perovskite TlMnF3 (+2.25% [001] uniaxial strain) was studied in DFT (LDA), where its hole mass (harmonic mean over directions) equals 3.019 m_e and its largest spin moment on one atom equals 4.768 μB. In the lab, unstrained TlMnF3 (cubic perovskite, Pm-3m) shows an ordered moment of 4.9 μB (for Mn, 4.2 K, neutron diffraction). Within DFT-PBEsol, Rb2NaAgTi2O6 (C2, #5) ([001], [010] shear strain component = +4.5%) (remark: doubtful) is found to have a hole mass (harmonic mean over directions) of 3.872 m_e. PbNb2O6 (R3) (+1% biaxial strain in the (0001) plane) was studied in DFT-PBE, where its hole mass (harmonic mean over directions) equals 2.158 m_e. Sn2ZrPbO6 (P4/mmm, #123) was studied in DFT-PBEsol, where its hole mass (harmonic mean over directions) equals 0.458 m_e. CdCl2 (R-3m, #166) (+3% isotropic strain within the (0001) plane) was studied in revPBE+D3(BJ) (remark: doubtful), where its hole mass (harmonic mean over directions) equals 1.327 m_e. Sc4In3YN8 (Pm) (-0.8% biaxial strain in the (001) plane) was studied in DFT-PBEsol, where its hole mass (harmonic mean over directions) equals 0.593 m_e, its energy relative to the unstrained cell equals 2.241 meV/atom and its mean in-plane stress, positive in tension equals -3.520 GPa. A freestanding sheet of Hf2TiS5Se (at the lattice parameters of Hf2ZrS5Se) was studied in DFT-PBE, where its hole mass (harmonic mean over directions) equals 0.230 m_e. SnGe2SiO8 (C2/m, #12) (+1.5% isotropic strain within the (001) plane) was studied in r2SCAN+D3(BJ), where its hole mass (harmonic mean over directions) equals 1.417 m_e. Mg2SnZnO4 (I4mm, #107) was studied in DFT-PBEsol (remark: doubtful), where its hole mass (harmonic mean over directions) equals 1.494 m_e. Within DFT-PBEsol, Na4Br3Cl (Pm-3m) (at 1 GPa) is found to have a hole mass (harmonic mean over directions) of 0.970 m_e. Within DFT-PBEsol, Al6PAs2Sb3 (P3m1, #156) is found to have a hole mass (harmonic mean over directions) of 0.253 m_e. ScNbO4 (P21, #4) was studied in DFT-PBEsol (remark: doubtful), where its hole mass (harmonic mean over directions) equals 3.499 m_e. WO3 (Pm-3m) (-3% uniaxial strain along [110], other dimensions held) was studied in vdW-DF-C09 (remark: doubtful), where its hole mass (harmonic mean over directions) equals 1.610 m_e. Within AM05, LaYAl2O6 (Imm2, #44) (remark: doubtful) is found to have a hole mass (harmonic mean over directions) of 1.031 m_e. Within DFT (LDA), γ-HAlO2 (Cmc21, #36) (+0.8% isotropic strain within the (010) plane) (remark: doubtful) is found to have a hole mass (harmonic mean over directions) of 1.092 m_e. Within DFT-r2SCAN, GeSi2 (C2/m) (-1.5% uniaxial strain along [100]) is found to have a hole mass (harmonic mean over directions) of 0.200 m_e. Within DFT-PBEsol, SrPbHf2O6 (Amm2, #38) is found to have a hole mass (harmonic mean over directions) of 0.645 m_e. LaYO3 (P3m1, #156) (+0.75% [0001] uniaxial strain) was studied in DFT-PBE (remark: doubtful), where its hole mass (harmonic mean over directions) equals 1.172 m_e. Within revTPSS, KLaZr2O6 (I-42m) (-0.8% biaxial strain in the (001) plane) is found to have a hole mass (harmonic mean over directions) of 1.306 m_e. Within PW91, Hf2ZrTiO8 (Cmm2, #35) is found to have a hole mass (harmonic mean over directions) of 2.172 m_e. Within r2SCAN+D4, CsLuC2O6 (C2/c, #15) (+1% [100] uniaxial strain) (remark: doubtful) is found to have a hole mass (harmonic mean over directions) of 2.961 m_e. Ca2PbSnO6 (I4/m, #87) was studied in DFT-PBEsol (remark: doubtful), where its hole mass (harmonic mean over directions) equals 1.512 m_e. antifluorite K2Se (Fm-3m, #225) was studied in PBEsol+SOC (remark: doubtful), where its hole mass (harmonic mean over directions) equals 2.818 m_e. Within DFT-PBE, BaPt2S3 (P41212, #92) is found to have a hole mass (harmonic mean over directions) of 1.102 m_e.